Calculated properties

compound	symmetry	functional	result
Ca2YMgTe4	P2/m	r2SCAN+rVV10	volume 29.6 Å³ per atom
C13H14N2O3	P-1	r2SCAN+rVV10	electron mass (at 3° from a) 6.4 m_e; electron mass (at 3° from c) 33 m_e